DFT results

additional cobalt atom in the amorphous TiSi₂O₆ matrix, charge 0, mean over cells | DFT (r2SCAN) (remark: a learned potential made the glass; charge or spin leaves the guest in some cells) | Bader charge of Co at the start of migration 0.72 e | N↑ − N↓ in the initial state of migration 1 Bohr magnetons | nearest-neighbour distance of Co in the initial state of migration 1.88 Å | E_strain(IS) of the amorphous host, migration 1.56 eV
pristine cobalt (0001) substrate, surface Co atom (bonded to 9 Co, and to Cl and Mo of the adsorbate; 0.1 Å above the adsorbate-free surface's top heavy atom; one of 2 alike) beside the adsorbed product of the step MoCl3* → MoCl2* + Cl* (earlier: MoCl5 dissociates at its bond to Cl, then the fragment gives Cl to the face), coverage 1.19 per nm² | r²SCAN on r²SCAN+rVV10 geometries (remark: the product may have lower forms) | atoms-in-molecules (AIM) charge on Co in the ground state 0.09 e | Bader charge of Co with the core hole (hole charge included) -0.03 e | ground-state μ_spin(Co) 1.83 Bohr magnetons | m_spin at the Co site (core hole present) 0.50 Bohr magnetons
hexagonal Pd₂Si (space group P-62m, no. 189), Coᵢ | DFT (r2SCAN) | q_Bader(Co) 0.24 e | μ(Co) 1.86 Bohr magnetons | defect relaxation volume 14.0 Å³ | closest Co-Si contact 2.36 Å | closest Co-Pd contact 2.49 Å
tetragonal Ru₂Al₃ (space group I4/mmm, no. 139), Co_Ru | DFT (r2SCAN) | q_Bader(Co) -1.78 e | μ(Co) 0 Bohr magnetons | defect relaxation volume -3.3 Å³ | closest Co-Al contact 2.48 Å | closest Co-Ru contact 2.97 Å
additional cobalt atom in the amorphous Ta₂O₅ matrix, charge 0, mean over cells' lowest sites | DFT (r2SCAN) (remark: a learned potential made the glass; charge or spin leaves the guest in some cells; an electronic state is unsure) | QTAIM charge of Co 0.75 e | total magnetisation 1 Bohr magnetons